Relaxed structures from a DFT study of an adatom of Ni on the S face on free-standing monolayer MoSSe (Janus 2H)

They can include metastable forms and reference structures, such as a clean host or a free molecule. Learned potentials proposed many of the starting structures, and made any amorphous part.

A slab (Mo36NiS36Se36, charge +2, net moment 2 μB), relaxed in r2SCAN+rVV10:
109
Lattice="19.4219 0 0 -9.7109 16.8198 0 0 0 19" pbc="T T F"
Se 6.472 1.868 7.449
Se 9.713 1.867 7.448
Se 8.091 4.672 7.437
Se 11.33 4.671 7.446
Se 6.472 7.475 7.441
Se 9.71 7.476 7.435
Se 12.952 7.475 7.444
Se 11.33 10.281 7.445
Se 3.232 1.871 7.49
Se 12.954 1.865 7.488
Se -1.616 4.64 7.534
Se 1.618 4.665 7.498
Se 4.853 4.672 7.456
Se 14.573 4.669 7.483
Se -3.231 7.462 7.471
Se 0.002 7.459 7.477
Se 3.236 7.473 7.457
Se -4.852 10.278 7.45
Se -1.614 10.272 7.457
Se 1.622 10.277 7.46
Se 4.857 10.281 7.457
Se 8.091 10.281 7.453
Se -6.481 13.09 7.466
Se -3.237 13.084 7.454
Se 0.009 13.084 7.46
Se 3.252 13.09 7.481
Se 6.478 13.088 7.498
Se 9.709 13.086 7.485
Se -8.117 15.9 7.515
Se -4.866 15.89 7.468
Se -1.616 15.885 7.453
Se 1.634 15.889 7.477
Se 4.885 15.901 7.546
Se -0.005 1.871 7.584
Se 16.198 1.859 7.591
Se 8.086 15.893 7.585
Mo 6.48 0.003 9.147
Mo 9.707 0.004 9.15
Mo 8.093 2.805 9.135
Mo 6.48 5.609 9.136
Mo 9.707 5.61 9.13
Mo 12.936 5.617 9.148
Mo 4.859 8.408 9.143
Mo 8.094 8.403 9.134
Mo 11.33 8.409 9.132
Mo 14.562 8.412 9.146
Mo -3.234 11.214 9.144
Mo 0 11.213 9.15
Mo 12.949 11.207 9.144
Mo -1.617 14.014 9.146
Mo 12.94 0.001 9.196
Mo 1.668 2.825 9.22
Mo 4.871 2.807 9.157
Mo 11.316 2.809 9.151
Mo 14.52 2.834 9.205
Mo -3.24 5.613 9.188
Mo 0.004 5.612 9.197
Mo 3.249 5.615 9.163
Mo -1.617 8.409 9.16
Mo 1.626 8.411 9.155
Mo 3.24 11.206 9.157
Mo 6.474 11.199 9.162
Mo 9.716 11.198 9.153
Mo -8.086 14.012 9.181
Mo -4.854 14.016 9.153
Mo 1.621 14.017 9.164
Mo 4.854 14.009 9.202
Mo 8.102 13.962 9.215
Mo -6.467 16.817 9.184
Mo -1.62 2.82 9.281
Mo -9.691 16.806 9.257
Mo 6.466 16.815 9.294
S 3.297 1.872 10.704
S 6.493 1.871 10.669
S 9.696 1.875 10.668
S 12.891 1.886 10.705
S -1.619 4.724 10.746
S 1.655 4.712 10.711
S 4.879 4.681 10.675
S 8.096 4.676 10.655
S 11.31 4.685 10.665
S 14.526 4.719 10.701
S -3.245 7.497 10.686
S 0.007 7.497 10.691
S 3.251 7.487 10.676
S 6.482 7.472 10.66
S 9.71 7.472 10.654
S 12.936 7.487 10.664
S -4.855 10.279 10.665
S -1.619 10.284 10.672
S 1.619 10.278 10.675
S 4.854 10.261 10.676
S 8.098 10.254 10.671
S 11.338 10.261 10.665
S 6.463 13.029 10.711
S 9.74 13.027 10.701
S -6.458 13.067 10.68
S -3.232 13.079 10.669
S -0.006 13.079 10.674
S 3.222 13.063 10.694
S -8.05 15.86 10.736
S -4.834 15.879 10.682
S -1.619 15.885 10.669
S 1.595 15.882 10.691
S 0.086 1.909 10.785
S 16.048 1.953 10.819
S 8.105 15.773 10.797
S 4.81 15.86 10.75
Ni 17.769 0.945 11.565

A slab (Mo36NiS36Se36, charge +2), relaxed in r2SCAN+rVV10:
109
Lattice="19.4219 0 0 -9.7109 16.8198 0 0 0 19" pbc="T T F"
Se 0.001 1.878 7.437
Se 3.238 1.869 7.418
Se 6.473 1.872 7.392
Se 9.712 1.872 7.379
Se 12.95 1.872 7.392
Se 16.185 1.869 7.418
Se -1.621 4.675 7.403
Se 1.622 4.675 7.403
Se 4.859 4.669 7.392
Se 8.094 4.672 7.38
Se 11.329 4.672 7.38
Se 14.565 4.669 7.392
Se -3.239 7.475 7.379
Se 0.001 7.474 7.381
Se 3.241 7.475 7.38
Se 6.478 7.473 7.379
Se 9.712 7.474 7.38
Se 12.946 7.473 7.379
Se -4.856 10.276 7.38
Se -1.618 10.278 7.373
Se 1.62 10.278 7.373
Se 4.858 10.276 7.38
Se 8.097 10.278 7.392
Se 11.327 10.278 7.392
Se -6.472 13.078 7.403
Se -3.237 13.082 7.38
Se 0.001 13.083 7.373
Se 3.239 13.082 7.381
Se 6.473 13.078 7.403
Se 9.712 13.082 7.418
Se -8.084 15.88 7.437
Se -4.85 15.886 7.403
Se -1.616 15.888 7.38
Se 1.618 15.887 7.38
Se 4.852 15.886 7.403
Se 8.085 15.88 7.437
Mo 0.001 0 9.107
Mo 3.26 0.001 9.116
Mo 6.487 0.002 9.083
Mo 9.712 0.001 9.071
Mo 12.936 0.001 9.083
Mo 16.163 0.001 9.116
Mo -1.63 2.822 9.116
Mo 1.632 2.822 9.116
Mo 4.861 2.806 9.096
Mo 8.097 2.806 9.076
Mo 11.327 2.806 9.076
Mo 14.562 2.806 9.096
Mo -3.244 5.616 9.083
Mo 0.001 5.617 9.087
Mo 3.245 5.616 9.083
Mo 6.479 5.608 9.076
Mo 9.712 5.606 9.073
Mo 12.944 5.608 9.076
Mo -4.856 8.409 9.071
Mo -1.619 8.413 9.07
Mo 1.62 8.413 9.07
Mo 4.858 8.409 9.071
Mo 8.094 8.405 9.076
Mo 11.33 8.405 9.076
Mo -6.468 11.201 9.083
Mo -3.234 11.211 9.07
Mo 0.001 11.213 9.065
Mo 3.235 11.211 9.07
Mo 6.47 11.201 9.083
Mo 9.712 11.207 9.096
Mo -8.081 13.996 9.116
Mo -4.845 14.011 9.087
Mo -1.614 14.015 9.07
Mo 1.616 14.015 9.07
Mo 4.847 14.011 9.088
Mo 8.083 13.996 9.116
S 0.001 1.917 10.643
S 3.256 1.879 10.623
S 6.491 1.871 10.603
S 9.712 1.869 10.595
S 12.933 1.871 10.603
S 16.167 1.879 10.623
S -1.629 4.706 10.608
S 1.63 4.706 10.608
S 4.867 4.685 10.603
S 8.098 4.674 10.596
S 11.326 4.674 10.595
S 14.557 4.685 10.603
S -3.239 7.488 10.595
S 0.001 7.492 10.596
S 3.24 7.488 10.595
S 6.475 7.475 10.595
S 9.712 7.47 10.595
S 12.948 7.475 10.595
S -4.845 10.27 10.595
S -1.614 10.28 10.588
S 1.616 10.28 10.588
S 4.847 10.27 10.595
S 8.088 10.263 10.603
S 11.336 10.263 10.603
S -6.449 13.055 10.608
S -3.221 13.073 10.596
S 0.001 13.078 10.588
S 3.223 13.073 10.597
S 6.451 13.055 10.608
S 9.712 13.061 10.623
S -8.05 15.861 10.643
S -4.82 15.877 10.608
S -1.606 15.881 10.595
S 1.607 15.881 10.595
S 4.821 15.877 10.608
S 8.052 15.861 10.643
Ni 0.001 0 11.627

A slab (Mo36NiS36Se36), relaxed in r2SCAN+rVV10:
109
Lattice="19.4219 0 0 -9.7109 16.8198 0 0 0 19" pbc="T T F"
Se 0 1.87 7.437
Se 3.237 1.869 7.429
Se 6.472 1.869 7.422
Se 9.712 1.869 7.419
Se 12.951 1.869 7.424
Se 16.185 1.868 7.432
Se -1.618 4.671 7.426
Se 1.619 4.672 7.425
Se 4.855 4.67 7.422
Se 8.093 4.672 7.419
Se 11.33 4.671 7.42
Se 14.568 4.669 7.424
Se -3.236 7.475 7.419
Se 0.001 7.474 7.42
Se 3.238 7.476 7.418
Se 6.475 7.475 7.419
Se 9.712 7.476 7.42
Se 12.948 7.474 7.42
Se -4.854 10.278 7.418
Se -1.617 10.278 7.417
Se 1.619 10.279 7.417
Se 4.856 10.279 7.418
Se 8.095 10.281 7.423
Se 11.329 10.28 7.423
Se -6.473 13.082 7.425
Se -3.237 13.082 7.419
Se 0.001 13.082 7.417
Se 3.239 13.083 7.421
Se 6.475 13.082 7.426
Se 9.711 13.082 7.43
Se -8.091 15.885 7.436
Se -4.855 15.885 7.424
Se -1.618 15.885 7.418
Se 1.619 15.885 7.419
Se 4.856 15.885 7.427
Se 8.091 15.885 7.437
Mo 0.001 0 9.096
Mo 3.249 0.005 9.123
Mo 6.479 -0.001 9.112
Mo 9.711 -0.001 9.109
Mo 16.173 0.005 9.126
Mo 1.629 2.81 9.124
Mo 4.858 2.805 9.118
Mo 8.093 2.803 9.111
Mo 11.329 2.803 9.112
Mo 14.564 2.804 9.12
Mo 17.793 2.81 9.125
Mo -3.237 5.61 9.113
Mo 0.001 5.609 9.115
Mo 3.239 5.611 9.112
Mo 6.475 5.607 9.11
Mo 9.712 5.606 9.11
Mo 12.948 5.607 9.112
Mo -4.854 8.41 9.109
Mo -1.618 8.411 9.109
Mo 1.619 8.411 9.109
Mo 4.856 8.41 9.109
Mo 8.093 8.409 9.111
Mo 11.331 8.409 9.111
Mo -6.47 11.21 9.112
Mo -3.235 11.212 9.109
Mo 0.001 11.213 9.108
Mo 3.237 11.212 9.109
Mo 6.472 11.21 9.113
Mo 9.712 11.21 9.119
Mo -4.852 14.015 9.114
Mo -1.617 14.016 9.109
Mo 1.618 14.015 9.11
Mo 4.854 14.015 9.116
Mo 8.092 14.004 9.125
Mo 11.331 14.004 9.123
Mo 3.233 16.818 9.114
S 3.244 1.872 10.644
S 6.479 1.868 10.635
S 9.711 1.868 10.633
S 12.943 1.868 10.638
S 16.179 1.872 10.647
S -1.622 4.684 10.64
S 1.624 4.684 10.639
S 4.858 4.676 10.636
S 8.094 4.673 10.633
S 11.329 4.672 10.634
S 14.565 4.676 10.637
S -3.236 7.479 10.634
S 0.001 7.48 10.634
S 3.238 7.48 10.633
S 6.474 7.476 10.633
S 9.712 7.474 10.633
S 12.949 7.476 10.633
S -4.851 10.276 10.633
S -1.617 10.279 10.632
S 1.618 10.279 10.632
S 4.853 10.276 10.633
S 8.091 10.274 10.636
S 11.333 10.275 10.636
S -6.465 13.072 10.639
S -3.232 13.079 10.633
S 0 13.08 10.632
S 3.233 13.079 10.634
S 6.467 13.071 10.64
S 9.712 13.075 10.645
S -4.842 15.883 10.638
S -1.615 15.883 10.633
S 1.614 15.883 10.634
S 4.843 15.883 10.641
S 0.001 1.918 10.694
S -8.047 15.86 10.693
S 8.05 15.86 10.694
Ni 0.002 -0.002 11.583

A slab (Mo36NiS36Se36), relaxed in r2SCAN+rVV10:
109
Lattice="19.4219 0 0 -9.7109 16.8198 0 0 0 19" pbc="T T F"
Se 3.23 1.863 7.617
Se 6.473 1.864 7.581
Se 9.715 1.864 7.582
Se 12.957 1.863 7.618
Se 1.611 4.667 7.617
Se 4.851 4.669 7.582
Se 8.093 4.669 7.57
Se 11.336 4.668 7.582
Se 14.576 4.667 7.618
Se -3.233 7.464 7.603
Se -0.004 7.464 7.603
Se 3.233 7.475 7.582
Se 6.472 7.476 7.57
Se 9.713 7.476 7.57
Se 12.953 7.475 7.582
Se -4.854 10.279 7.586
Se -1.618 10.275 7.589
Se 1.618 10.279 7.587
Se 4.854 10.283 7.583
Se 8.092 10.285 7.582
Se 11.331 10.282 7.582
Se -6.481 13.09 7.603
Se -3.239 13.083 7.589
Se 0.004 13.083 7.59
Se 3.245 13.091 7.604
Se 6.474 13.092 7.618
Se 9.713 13.092 7.618
Se -4.866 15.886 7.603
Se -1.617 15.883 7.586
Se 1.632 15.887 7.604
Se -0.015 1.859 7.721
Se 16.203 1.859 7.722
Se -1.618 4.65 7.652
Se -8.11 15.896 7.652
Se 4.876 15.896 7.655
Se 8.093 15.905 7.722
Mo 6.478 -0.001 9.279
Mo 9.708 -0.001 9.28
Mo 1.651 2.82 9.326
Mo 4.869 2.805 9.282
Mo 8.093 2.803 9.266
Mo 11.318 2.805 9.283
Mo 14.536 2.821 9.327
Mo -3.24 5.618 9.318
Mo 0.004 5.618 9.317
Mo 3.245 5.616 9.282
Mo 6.477 5.607 9.262
Mo 9.709 5.607 9.262
Mo 12.94 5.616 9.282
Mo -4.857 8.413 9.279
Mo -1.619 8.415 9.288
Mo 1.62 8.413 9.279
Mo 4.856 8.409 9.267
Mo 8.092 8.407 9.262
Mo 11.329 8.409 9.266
Mo -6.472 11.21 9.279
Mo -3.236 11.213 9.278
Mo 0 11.213 9.278
Mo 3.235 11.21 9.28
Mo 6.47 11.201 9.283
Mo 9.715 11.201 9.283
Mo -8.083 14.007 9.318
Mo -4.85 14.013 9.288
Mo -1.618 14.015 9.278
Mo 1.615 14.014 9.289
Mo 4.848 14.007 9.318
Mo 8.093 13.981 9.327
Mo -6.461 16.817 9.317
Mo 3.226 16.817 9.318
Mo -1.617 2.838 9.407
Mo -9.68 16.803 9.406
Mo 6.447 16.803 9.408
S 3.285 1.875 10.83
S 6.488 1.871 10.798
S 9.698 1.871 10.799
S 12.903 1.876 10.831
S 1.648 4.708 10.83
S 4.871 4.68 10.796
S 8.093 4.675 10.785
S 11.315 4.68 10.797
S 14.538 4.708 10.83
S -3.242 7.499 10.818
S 0.005 7.499 10.818
S 3.246 7.485 10.799
S 6.477 7.473 10.785
S 9.708 7.473 10.785
S 12.939 7.485 10.799
S -4.854 10.279 10.802
S -1.618 10.285 10.805
S 1.617 10.279 10.802
S 4.851 10.265 10.799
S 8.093 10.261 10.797
S 11.334 10.265 10.799
S 6.458 13.039 10.831
S 9.729 13.038 10.83
S -6.455 13.065 10.818
S -3.23 13.078 10.805
S -0.005 13.078 10.805
S 3.22 13.065 10.819
S -4.832 15.878 10.818
S -1.618 15.883 10.802
S 1.596 15.878 10.819
S -1.617 4.727 10.873
S -8.043 15.858 10.873
S 4.81 15.858 10.873
S 0.125 1.938 10.966
S 16.065 1.941 10.967
S 8.095 15.744 10.969
Ni 17.804 0.933 11.43

A slab (Mo36NiS36Se36, charge +1, net moment 1 μB), relaxed in r2SCAN+rVV10:
109
Lattice="19.4219 0 0 -9.7109 16.8198 0 0 0 19" pbc="T T F"
Se 9.708 1.87 7.342
Se 12.946 1.87 7.347
Se 8.089 4.67 7.341
Se 11.326 4.671 7.337
Se 14.563 4.671 7.342
Se -3.237 7.476 7.335
Se 0.003 7.472 7.342
Se 3.239 7.473 7.344
Se 6.474 7.472 7.342
Se 9.708 7.472 7.337
Se 12.945 7.474 7.334
Se -4.855 10.278 7.335
Se -1.615 10.28 7.336
Se 1.624 10.28 7.341
Se 4.859 10.279 7.345
Se 8.093 10.276 7.347
Se 11.327 10.276 7.342
Se -3.238 13.085 7.342
Se 0.004 13.085 7.341
Se -1.619 15.888 7.343
Se 1.621 15.888 7.345
Se 0 1.872 7.38
Se 3.233 1.866 7.371
Se 6.469 1.87 7.352
Se 16.18 1.869 7.357
Se -1.621 4.672 7.35
Se 1.621 4.666 7.36
Se 4.854 4.667 7.352
Se -6.475 13.079 7.35
Se 3.247 13.087 7.351
Se 6.484 13.085 7.365
Se 9.709 13.077 7.357
Se -8.089 15.883 7.38
Se -4.859 15.89 7.359
Se 4.864 15.892 7.365
Se 8.096 15.887 7.389
Mo 0.009 0.004 9.044
Mo 6.479 0 9.043
Mo 9.711 0.002 9.034
Mo 12.943 0.004 9.043
Mo 8.092 2.804 9.037
Mo 11.325 2.806 9.033
Mo 14.558 2.809 9.044
Mo -0.001 5.609 9.042
Mo 3.24 5.61 9.043
Mo 6.475 5.606 9.037
Mo 9.709 5.605 9.03
Mo 12.943 5.608 9.029
Mo 16.179 5.613 9.033
Mo -1.619 8.411 9.028
Mo 1.621 8.411 9.033
Mo 4.858 8.409 9.035
Mo 8.093 8.405 9.034
Mo 11.328 8.405 9.029
Mo 14.565 8.409 9.025
Mo -3.236 11.212 9.028
Mo 0.002 11.214 9.03
Mo 3.241 11.213 9.036
Mo 6.476 11.206 9.043
Mo 9.712 11.203 9.045
Mo 12.951 11.204 9.033
Mo -4.854 14.014 9.042
Mo -1.616 14.017 9.033
Mo 1.621 14.019 9.036
Mo 3.246 0.003 9.069
Mo 16.177 0.025 9.068
Mo 1.626 2.809 9.069
Mo 4.858 2.804 9.054
Mo 17.78 2.814 9.056
Mo 4.861 14.019 9.052
Mo 8.111 13.997 9.069
Mo 11.328 13.991 9.056
S -0.024 1.938 10.618
S 3.248 1.875 10.585
S 6.484 1.87 10.567
S 9.711 1.87 10.558
S 12.936 1.875 10.563
S 16.164 1.891 10.582
S -1.632 4.695 10.565
S 1.624 4.693 10.571
S 4.861 4.679 10.567
S 8.095 4.673 10.558
S 11.326 4.675 10.554
S 14.557 4.684 10.558
S -3.24 7.482 10.552
S -0.001 7.483 10.557
S 3.239 7.482 10.56
S 6.476 7.474 10.558
S 9.712 7.471 10.554
S 12.947 7.475 10.551
S -4.851 10.272 10.552
S -1.618 10.279 10.551
S 1.619 10.28 10.556
S 4.854 10.273 10.561
S 8.093 10.264 10.564
S 11.335 10.264 10.558
S -6.461 13.058 10.565
S -3.231 13.076 10.557
S 0.001 13.081 10.556
S 3.235 13.081 10.563
S 6.471 13.065 10.572
S 9.721 13.052 10.582
S -8.045 15.83 10.618
S -4.834 15.879 10.571
S -1.611 15.883 10.56
S 1.613 15.886 10.561
S 4.839 15.891 10.572
S 8.065 15.87 10.616
Ni 0.038 0.021 11.666

A slab (Mo36NiS36Se36, charge +1, net moment 1 μB), relaxed in r2SCAN+rVV10:
109
Lattice="19.4219 0 0 -9.7109 16.8198 0 0 0 19" pbc="T T F"
Se 3.232 1.866 7.532
Se 6.473 1.866 7.497
Se 9.714 1.866 7.497
Se 12.956 1.866 7.533
Se 1.612 4.668 7.541
Se 4.852 4.672 7.5
Se 8.093 4.672 7.487
Se 11.334 4.672 7.5
Se 14.575 4.669 7.54
Se -3.233 7.463 7.528
Se -0.003 7.463 7.529
Se 3.234 7.475 7.504
Se 6.474 7.477 7.49
Se 9.712 7.477 7.49
Se 12.952 7.475 7.503
Se -4.855 10.278 7.508
Se -1.618 10.273 7.512
Se 1.619 10.278 7.508
Se 4.855 10.281 7.504
Se 8.093 10.283 7.505
Se 11.331 10.281 7.504
Se -6.483 13.09 7.522
Se -3.239 13.082 7.508
Se 0.005 13.083 7.508
Se 3.248 13.09 7.522
Se 6.478 13.086 7.54
Se 9.71 13.086 7.54
Se -4.866 15.887 7.519
Se -1.618 15.884 7.502
Se 1.631 15.887 7.519
Se -0.014 1.866 7.632
Se 16.203 1.866 7.633
Se -1.618 4.645 7.595
Se -8.115 15.899 7.572
Se 4.88 15.9 7.575
Se 8.094 15.893 7.632
Mo 3.248 0 9.233
Mo 6.478 0.001 9.196
Mo 9.709 0.001 9.196
Mo 12.938 0.001 9.233
Mo 4.871 2.807 9.2
Mo 8.093 2.805 9.183
Mo 11.317 2.807 9.2
Mo 0.009 5.616 9.247
Mo 3.248 5.615 9.205
Mo 6.478 5.608 9.181
Mo 9.708 5.608 9.181
Mo 12.938 5.615 9.205
Mo 16.177 5.616 9.246
Mo -1.618 8.412 9.214
Mo 1.623 8.412 9.203
Mo 4.858 8.408 9.188
Mo 8.093 8.406 9.185
Mo 11.327 8.408 9.189
Mo 14.563 8.412 9.203
Mo -6.474 11.21 9.201
Mo -3.237 11.213 9.199
Mo 0.001 11.213 9.199
Mo 3.237 11.21 9.201
Mo 6.471 11.199 9.208
Mo 9.715 11.198 9.208
Mo -8.087 14.01 9.238
Mo -4.853 14.015 9.207
Mo -1.618 14.017 9.196
Mo 1.618 14.016 9.207
Mo 4.852 14.009 9.238
Mo -1.617 2.814 9.338
Mo 1.66 2.82 9.253
Mo 14.528 2.821 9.252
Mo 8.094 13.969 9.26
Mo -9.687 16.812 9.314
Mo 6.455 16.813 9.316
S 6.49 1.872 10.716
S 9.697 1.872 10.716
S 4.876 4.68 10.717
S 8.093 4.674 10.704
S 11.311 4.68 10.718
S -3.245 7.5 10.744
S 0.009 7.499 10.744
S 3.25 7.484 10.722
S 6.478 7.471 10.708
S 9.707 7.471 10.708
S 12.936 7.485 10.722
S -4.855 10.281 10.724
S -1.618 10.287 10.727
S 1.619 10.28 10.724
S 4.851 10.263 10.722
S 8.093 10.257 10.723
S 11.335 10.263 10.722
S -6.458 13.067 10.738
S -3.231 13.081 10.723
S -0.004 13.081 10.723
S 3.223 13.067 10.738
S -4.833 15.881 10.735
S -1.618 15.886 10.719
S 1.598 15.882 10.736
S 3.294 1.876 10.75
S 12.894 1.877 10.751
S -1.618 4.722 10.791
S 1.656 4.707 10.757
S 14.529 4.709 10.757
S 6.454 13.034 10.755
S 9.733 13.033 10.755
S 8.094 15.78 10.832
S -8.049 15.863 10.786
S 4.814 15.863 10.785
S 0.131 1.939 10.871
S 16.051 1.942 10.875
Ni 17.803 0.953 11.513

A slab (Mo36NiS36Se36, charge +1, net moment 1 μB), relaxed in r2SCAN+rVV10:
109
Lattice="19.4219 0 0 -9.7109 16.8198 0 0 0 19" pbc="T T F"
Se 6.472 1.865 7.643
Se 9.714 1.865 7.643
Se 4.851 4.669 7.645
Se 8.093 4.67 7.628
Se 11.335 4.669 7.645
Se 3.234 7.475 7.643
Se 6.474 7.476 7.628
Se 9.713 7.476 7.629
Se 12.953 7.475 7.643
Se -4.854 10.279 7.649
Se 1.619 10.279 7.649
Se 4.855 10.282 7.643
Se 8.093 10.284 7.645
Se 11.332 10.282 7.643
Se -1.618 15.885 7.649
Se 3.228 1.866 7.692
Se 12.959 1.866 7.692
Se -1.618 4.644 7.735
Se 1.612 4.664 7.692
Se 14.575 4.664 7.692
Se -3.233 7.459 7.673
Se -0.002 7.459 7.673
Se -1.618 10.273 7.652
Se -6.485 13.092 7.673
Se -3.241 13.084 7.652
Se 0.005 13.084 7.652
Se 3.25 13.092 7.673
Se 6.477 13.092 7.692
Se 9.709 13.092 7.692
Se -8.116 15.899 7.736
Se -4.87 15.89 7.673
Se 1.635 15.89 7.673
Se 4.88 15.899 7.735
Se -0.021 1.856 7.85
Se 8.093 15.91 7.85
Se 16.207 1.856 7.85
Mo 6.48 0.002 9.344
Mo 9.707 0.002 9.344
Mo 4.874 2.806 9.349
Mo 8.093 2.806 9.328
Mo 11.313 2.806 9.35
Mo 3.25 5.62 9.349
Mo 6.479 5.609 9.323
Mo 9.707 5.609 9.323
Mo 12.937 5.62 9.35
Mo 1.624 8.413 9.344
Mo 4.859 8.408 9.328
Mo 8.093 8.405 9.323
Mo 11.328 8.408 9.328
Mo 14.562 8.413 9.344
Mo -3.236 11.213 9.341
Mo 0 11.213 9.341
Mo 3.237 11.207 9.344
Mo 6.469 11.196 9.349
Mo 9.718 11.196 9.35
Mo 12.949 11.207 9.344
Mo -1.618 14.016 9.341
Mo 3.249 0.001 9.395
Mo 12.938 0.001 9.395
Mo 1.669 2.831 9.415
Mo 14.517 2.832 9.416
Mo -3.242 5.615 9.395
Mo 0.007 5.615 9.395
Mo -1.618 8.414 9.356
Mo -8.087 14.006 9.395
Mo -4.851 14.014 9.356
Mo 1.615 14.014 9.355
Mo 4.852 14.006 9.395
Mo 8.093 13.959 9.415
Mo -1.618 2.878 9.53
Mo -9.646 16.782 9.53
Mo 6.41 16.782 9.53
S 8.093 4.677 10.847
S 6.48 7.472 10.847
S 9.707 7.472 10.847
S 3.304 1.881 10.91
S 6.494 1.873 10.864
S 9.692 1.873 10.864
S 12.882 1.881 10.91
S 1.663 4.723 10.909
S 4.879 4.685 10.862
S 11.308 4.685 10.862
S 14.523 4.723 10.91
S -3.245 7.505 10.886
S 0.01 7.505 10.886
S 3.252 7.49 10.864
S 12.935 7.49 10.864
S -4.854 10.279 10.866
S -1.618 10.287 10.869
S 1.618 10.279 10.866
S 4.851 10.259 10.864
S 8.093 10.252 10.862
S 11.336 10.259 10.864
S 6.453 13.018 10.909
S 9.734 13.018 10.91
S -6.452 13.059 10.886
S -3.229 13.077 10.869
S -0.007 13.077 10.869
S 3.217 13.059 10.886
S -4.824 15.878 10.886
S -1.618 15.884 10.866
S 1.589 15.878 10.886
S -1.618 4.759 10.972
S -8.016 15.841 10.971
S 4.78 15.841 10.971
S 0.171 1.968 11.079
S 16.016 1.967 11.079
S 8.093 15.688 11.079
Ni 17.805 0.934 11.372

A slab (Mo36NiS36Se36, charge +1, net moment 1 μB), relaxed in HSE06:
109
Lattice="19.289 0 0 -9.6445 16.7047 0 0 0 19" pbc="T T F"
Se 0 1.855 7.328
Se 3.213 1.855 7.308
Se 6.426 1.857 7.288
Se 9.642 1.857 7.278
Se 12.859 1.857 7.284
Se 16.07 1.855 7.3
Se -1.61 4.638 7.29
Se 1.61 4.634 7.297
Se 4.822 4.636 7.288
Se 8.035 4.639 7.277
Se 11.249 4.639 7.275
Se 14.464 4.638 7.281
Se -3.215 7.424 7.274
Se 0.002 7.42 7.28
Se 3.217 7.422 7.279
Se 6.43 7.422 7.278
Se 9.643 7.422 7.275
Se 12.857 7.423 7.273
Se -4.822 10.208 7.274
Se -1.606 10.209 7.274
Se 1.611 10.209 7.277
Se 4.825 10.209 7.281
Se 8.038 10.207 7.285
Se 11.249 10.207 7.281
Se -6.432 12.991 7.29
Se -3.217 12.995 7.28
Se 0.003 12.995 7.277
Se 3.223 12.997 7.286
Se 6.439 12.996 7.301
Se 9.642 12.99 7.3
Se -8.038 15.777 7.328
Se -4.826 15.782 7.296
Se -1.608 15.779 7.279
Se 1.61 15.778 7.28
Se 4.83 15.782 7.301
Se 8.043 15.78 7.335
Mo 0.006 0.003 8.999
Mo 3.228 0.005 8.999
Mo 6.436 0 8.97
Mo 9.645 0.001 8.962
Mo 12.854 0.003 8.971
Mo 16.063 0.017 9
Mo 1.618 2.792 8.999
Mo 4.826 2.786 8.981
Mo 8.038 2.785 8.964
Mo 11.248 2.786 8.962
Mo 14.459 2.789 8.975
Mo 17.661 2.795 8.99
Mo -0.001 5.57 8.972
Mo 3.218 5.573 8.971
Mo 6.431 5.568 8.964
Mo 9.643 5.567 8.959
Mo 12.855 5.569 8.959
Mo 16.069 5.574 8.964
Mo 8.037 8.348 8.962
Mo 11.251 8.348 8.959
Mo -4.823 8.351 8.956
Mo -1.608 8.353 8.958
Mo 1.609 8.353 8.961
Mo 4.824 8.351 8.962
Mo -6.427 11.128 8.964
Mo -3.214 11.135 8.958
Mo 0.001 11.137 8.958
Mo 3.217 11.136 8.963
Mo 6.43 11.13 8.971
Mo 9.645 11.127 8.975
Mo -4.821 13.918 8.972
Mo -1.606 13.921 8.961
Mo 1.609 13.922 8.963
Mo 4.826 13.922 8.979
Mo 8.047 13.902 9
Mo 11.252 13.897 8.99
S -0.015 1.923 10.531
S 3.23 1.864 10.508
S 6.441 1.857 10.488
S 9.644 1.857 10.479
S 12.846 1.861 10.485
S 16.052 1.876 10.505
S 4.829 4.649 10.488
S 8.04 4.642 10.479
S 11.249 4.643 10.476
S -1.62 4.664 10.49
S 1.615 4.663 10.494
S 14.457 4.651 10.481
S -3.218 7.431 10.475
S -0.001 7.432 10.479
S 3.217 7.431 10.481
S 6.431 7.423 10.479
S 9.645 7.42 10.476
S 12.859 7.424 10.474
S -4.817 10.201 10.475
S -1.607 10.208 10.473
S 1.607 10.209 10.476
S 4.819 10.202 10.482
S 8.035 10.194 10.486
S 11.257 10.194 10.482
S -6.415 12.969 10.49
S -3.208 12.987 10.479
S 0.001 12.991 10.476
S 3.211 12.99 10.484
S 6.421 12.973 10.496
S 9.651 12.964 10.505
S -7.986 15.73 10.531
S -4.798 15.771 10.494
S -1.6 15.774 10.481
S 1.601 15.777 10.482
S 4.801 15.779 10.496
S 8 15.756 10.535
Ni 0.037 0.02 11.727
